H2 on Ru(10-15) was studied in RPBE//rev-vdW-DF2 (remark: the same calculation in rev-vdW-DF2 missed its lab check on binding energies), where its harmonic free energy of adsorption at 10 Pa (200 °C) equals 0.49 eV, its harmonic free energy of adsorption at 10 Pa (300 °C) equals 0.68 eV and its harmonic free energy of adsorption at 10 Pa (400 °C) equals 0.86 eV.

MoI3 adsorbed on Mo(321) was studied in optB88-vdW//rev-vdW-DF2 (remark: the same calculation in rev-vdW-DF2 missed its lab check on binding energies; a bond is so stretched that an adsorbate may be little more than its pieces; some starts fell apart, so it may be short-lived), where its harmonic free energy of adsorption at 10 Pa (200 °C) equals -6.65 eV, its harmonic free energy of adsorption at 10 Pa (300 °C) equals -6.36 eV and its harmonic free energy of adsorption at 10 Pa (400 °C) equals -6.07 eV.

Within rev-vdW-DF2, Si(CH3)3(N(C(CH3)(NCH3))(CH3)) adsorbed on Co(0001) (remark: this method missed its lab check on binding energies) is found to have a harmonic free energy of adsorption at 10 Pa (200 °C) of 0.27 eV, a harmonic free energy of adsorption at 10 Pa (300 °C) of 0.62 eV and a harmonic free energy of adsorption at 10 Pa (400 °C) of 0.96 eV.

NiCp(NO) adsorbed on Ni-terminated δ-Ni2Si(100) (axes b < a < c) was studied in RPBE//rev-vdW-DF2 (remark: the same calculation in rev-vdW-DF2 missed its lab check on binding energies), where its harmonic free energy of adsorption at 10 Pa (200 °C) equals -0.02 eV, its harmonic free energy of adsorption at 10 Pa (300 °C) equals 0.26 eV and its harmonic free energy of adsorption at 10 Pa (400 °C) equals 0.53 eV.

Within RPBE//rev-vdW-DF2, TiCl4/Al3Ti(110) (Al-terminated) (remark: the same calculation in rev-vdW-DF2 missed its lab check on binding energies) is found to have a harmonic free energy of adsorption at 10 Pa (200 °C) of 0.27 eV, a harmonic free energy of adsorption at 10 Pa (300 °C) of 0.54 eV and a harmonic free energy of adsorption at 10 Pa (400 °C) of 0.80 eV.

Within r2SCAN+rVV10//rev-vdW-DF2, MoO2Cl on Si-terminated hexagonal MoSi2(10-11) (remark: the same calculation in rev-vdW-DF2 missed its lab check on binding energies) is found to have a harmonic free energy of adsorption at 10 Pa (200 °C) of -3.61 eV, a harmonic free energy of adsorption at 10 Pa (300 °C) of -3.30 eV and a harmonic free energy of adsorption at 10 Pa (400 °C) of -3.00 eV.

Zn(C2H5)Cl on Ir(111) was studied in r2SCAN+rVV10//rev-vdW-DF2 (remark: the same calculation in rev-vdW-DF2 missed its lab check on binding energies; a bond is so stretched that an adsorbate may be little more than its pieces; some starts fell apart, so it may be short-lived), where its harmonic free energy of adsorption at 10 Pa (200 °C) equals -0.76 eV, its harmonic free energy of adsorption at 10 Pa (300 °C) equals -0.53 eV and its harmonic free energy of adsorption at 10 Pa (400 °C) equals -0.29 eV.

Cl atom adsorbed on the Al-terminated RuAl(100) surface was studied in optB88-vdW//rev-vdW-DF2 (remark: the same calculation in rev-vdW-DF2 missed its lab check on binding energies), where its harmonic free energy of adsorption at 10 Pa (200 °C) equals -3.29 eV, its harmonic free energy of adsorption at 10 Pa (300 °C) equals -3.09 eV and its harmonic free energy of adsorption at 10 Pa (400 °C) equals -2.90 eV.

Within rev-vdW-DF2, W(110) slab with adsorbed atomic Cl (remark: this method missed its lab check on binding energies) is found to have a harmonic free energy of adsorption at 10 Pa (200 °C) of -3.24 eV, a harmonic free energy of adsorption at 10 Pa (300 °C) of -3.03 eV and a harmonic free energy of adsorption at 10 Pa (400 °C) of -2.82 eV.

Within RPBE//rev-vdW-DF2, CH3C(CH3)O adsorbed on the (131) surface of C54-phase TiSi2 with mixed Si/Ti termination (lattice parameters a < b < c) (remark: the same calculation in rev-vdW-DF2 missed its lab check on binding energies) is found to have a harmonic free energy of adsorption at 10 Pa (200 °C) of 0.45 eV, a harmonic free energy of adsorption at 10 Pa (300 °C) of 0.74 eV and a harmonic free energy of adsorption at 10 Pa (400 °C) of 1.02 eV.

SiH3N(C(CH3)(NCH(CH3)2))(CH(CH3)2) on the silicon-terminated face of (111)-oriented CoSi2 was studied in r2SCAN+rVV10//rev-vdW-DF2 (remark: the same calculation in rev-vdW-DF2 missed its lab check on binding energies), where its harmonic free energy of adsorption at 10 Pa (200 °C) equals 0.40 eV, its harmonic free energy of adsorption at 10 Pa (300 °C) equals 0.70 eV and its harmonic free energy of adsorption at 10 Pa (400 °C) equals 1.00 eV.

Within rev-vdW-DF2, HMe-amd adsorbed on Cu(111) (HMe-amd: N,N'-dimethylacetamidine) (remark: this method missed its lab check on binding energies) is found to have a harmonic free energy of adsorption at 10 Pa (200 °C) of 0.33 eV, a harmonic free energy of adsorption at 10 Pa (300 °C) of 0.60 eV and a harmonic free energy of adsorption at 10 Pa (400 °C) of 0.86 eV.

CH3NCH2 on Al-terminated gamma-TiAl(110) was studied in rev-vdW-DF2 (remark: this method missed its lab check on binding energies), where its harmonic free energy of adsorption at 10 Pa (200 °C) equals -0.18 eV, its harmonic free energy of adsorption at 10 Pa (300 °C) equals 0.10 eV and its harmonic free energy of adsorption at 10 Pa (400 °C) equals 0.38 eV.

H2(ads) on Ti5Si3(0001) with Si/Ti termination was studied in RPBE//rev-vdW-DF2 (remark: the same calculation in rev-vdW-DF2 missed its lab check on binding energies; the program warned about an electronic state), where its harmonic free energy of adsorption at 10 Pa (200 °C) equals 0.79 eV, its harmonic free energy of adsorption at 10 Pa (300 °C) equals 0.97 eV and its harmonic free energy of adsorption at 10 Pa (400 °C) equals 1.16 eV.

Within optB88-vdW//rev-vdW-DF2, HCHO adsorbed on the NiSi (010) facet terminated by nickel and silicon (b axis shortest, c axis longest) (remark: the same calculation in rev-vdW-DF2 missed its lab check on binding energies) is found to have a harmonic free energy of adsorption at 10 Pa (200 °C) of -1.06 eV, a harmonic free energy of adsorption at 10 Pa (300 °C) of -0.80 eV and a harmonic free energy of adsorption at 10 Pa (400 °C) of -0.54 eV.

CHCCHCO on Rh(111) was studied in RPBE//rev-vdW-DF2 (remark: the same calculation in rev-vdW-DF2 missed its lab check on binding energies), where its harmonic free energy of adsorption at 10 Pa (200 °C) equals -1.08 eV, its harmonic free energy of adsorption at 10 Pa (300 °C) equals -0.76 eV and its harmonic free energy of adsorption at 10 Pa (400 °C) equals -0.44 eV.

Within optB88-vdW//rev-vdW-DF2, CH3C(NH)NH2(ads) on CoAl(110) with Al/Co termination (remark: the same calculation in rev-vdW-DF2 missed its lab check on binding energies) is found to have a harmonic free energy of adsorption at 10 Pa (200 °C) of -0.22 eV, a harmonic free energy of adsorption at 10 Pa (300 °C) of 0.09 eV and a harmonic free energy of adsorption at 10 Pa (400 °C) of 0.39 eV.

Within RPBE//rev-vdW-DF2, AlBr adsorbed on Al-terminated Al3Ta(110) (remark: the same calculation in rev-vdW-DF2 missed its lab check on binding energies; the surface itself rearranges; some starts fell apart, so it may be short-lived) is found to have a harmonic free energy of adsorption at 10 Pa (200 °C) of 0.08 eV, a harmonic free energy of adsorption at 10 Pa (300 °C) of 0.32 eV and a harmonic free energy of adsorption at 10 Pa (400 °C) of 0.56 eV.

Within r2SCAN+rVV10//rev-vdW-DF2, SiCl2I2 adsorbed on Si-terminated NbSi2(10-12) (remark: the same calculation in rev-vdW-DF2 missed its lab check on binding energies) is found to have a harmonic free energy of adsorption at 10 Pa (200 °C) of 0.65 eV, a harmonic free energy of adsorption at 10 Pa (300 °C) of 0.92 eV and a harmonic free energy of adsorption at 10 Pa (400 °C) of 1.18 eV.

Within r2SCAN+rVV10//rev-vdW-DF2, ScBr3(ads) on Al3Sc(111) with Al/Sc termination (remark: the same calculation in rev-vdW-DF2 missed its lab check on binding energies) is found to have a harmonic free energy of adsorption at 10 Pa (200 °C) of -1.97 eV, a harmonic free energy of adsorption at 10 Pa (300 °C) of -1.70 eV and a harmonic free energy of adsorption at 10 Pa (400 °C) of -1.43 eV.

SiO adsorbate on IrSi(011) with Si termination, indexed with axes b < a < c was studied in rev-vdW-DF2 (remark: this method missed its lab check on binding energies), where its harmonic free energy of adsorption at 10 Pa (200 °C) equals -1.96 eV, its harmonic free energy of adsorption at 10 Pa (300 °C) equals -1.70 eV and its harmonic free energy of adsorption at 10 Pa (400 °C) equals -1.45 eV.

Within optB88-vdW//rev-vdW-DF2, SiI3OC(CH3)(CHC(CH3)(O)) adsorbed on Si-terminated PtSi(011) (axes b < a < c) (remark: the same calculation in rev-vdW-DF2 missed its lab check on binding energies; a lower, chelated state may have been missed) is found to have a harmonic free energy of adsorption at 10 Pa (200 °C) of -1.36 eV, a harmonic free energy of adsorption at 10 Pa (300 °C) of -1.03 eV and a harmonic free energy of adsorption at 10 Pa (400 °C) of -0.71 eV.

Within r2SCAN+rVV10//rev-vdW-DF2, Ni(iPr-dad)2 adsorbed on Al/Ni-terminated NiAl(110) (iPr-dad: 1,4-diisopropyl-1,4-diazabutadiene) (remark: the same calculation in rev-vdW-DF2 missed its lab check on binding energies) is found to have a harmonic free energy of adsorption at 10 Pa (200 °C) of 0.24 eV, a harmonic free energy of adsorption at 10 Pa (300 °C) of 0.53 eV and a harmonic free energy of adsorption at 10 Pa (400 °C) of 0.82 eV.

Ir(acac)3 adsorbed on Al/Ir-terminated IrAl(110) (acac: acetylacetonate) was studied in r2SCAN+rVV10//rev-vdW-DF2 (remark: the same calculation in rev-vdW-DF2 missed its lab check on binding energies), where its harmonic free energy of adsorption at 10 Pa (200 °C) equals 0.15 eV, its harmonic free energy of adsorption at 10 Pa (300 °C) equals 0.52 eV and its harmonic free energy of adsorption at 10 Pa (400 °C) equals 0.88 eV.

CpH adsorbed on Si-terminated MnP-type RhSi(011) (axes b < a < c) was studied in optB88-vdW//rev-vdW-DF2 (remark: the same calculation in rev-vdW-DF2 missed its lab check on binding energies), where its harmonic free energy of adsorption at 10 Pa (200 °C) equals -0.32 eV, its harmonic free energy of adsorption at 10 Pa (300 °C) equals -0.03 eV and its harmonic free energy of adsorption at 10 Pa (400 °C) equals 0.25 eV.